a gallium dangling bond back-bonded to three nitrogen atoms near the interface of Al2O3 with the (0001) surface of Al0.25Ga0.75N (0.9 Å into the Al0.25Ga0.75N from interface 1, the Ga face, (0001), of Al0.25Ga0.75N against Al2O3, total charge 0, reaction: Ga-H + H′2 → Ga-H′ + HH′) was studied in r²SCAN+rVV10 (remark: one path at one site in one model; not checked against measurements), where its forward barrier equals 1.10 eV, its reverse barrier equals 1.47 eV and its reaction energy (final less initial state) equals -0.37 eV.